Simulation summary

Calculations on a Ga atom (neighbours O at 1.81, 1.83, 1.89 and 1.89 Å; nearest metal In at 2.98 Å; 2.45 Å from the defect) at an O vacancy (charge +2; the missing O was bonded to 2 In and 1 Zn; nearest metals In at 2.2 Å, Ga at 2.4 Å, Zn at 2.7 Å, Ga at 3.0 Å and In at 3.0 Å) in InGaZnO4 with an amorphous structure with HSE06 ΔSCF on r²SCAN geometries (remark: not checked against measurements; a learned potential made the glass; without the cell's charged background, about 0.2 eV higher per unit of positive charge) yield a core-electron binding energy shift ΔCEBE of Ga 2p from the Ga mean in the defect-free film of -0.06 eV. Calculations on monoclinic Ga2O3 (atom: Ga with 6 O at 1.94 to 2.08 Å) with r²SCAN ΔSCF (remark: such values missed their lab check) yield a Ga 2p core-level shift with respect to the site-averaged pristine bulk value of -0.04 eV. With HSE06 ΔSCF on r²SCAN geometries, we obtain for a Ga atom (with a share of the trapped electrons; neighbours O at 1.85, 1.90 and 1.94 Å; nearest metal Ga at 2.54 Å; 1.61 Å from the defect) at an O vacancy (charge 0; the missing O was bonded to 1 In and 2 Ga; nearest metals Ga at 1.6 Å, Ga at 1.6 Å, In at 2.7 Å, Ga at 3.2 Å and Zn at 3.3 Å) in amorphous oxide with a metal composition of In:Ga:Zn = 2:1:2 (remark: not checked against measurements; a learned potential made the glass) a core-electron binding energy shift ΔCEBE of Ga 2p from the Ga mean in the defect-free film of -0.29 eV.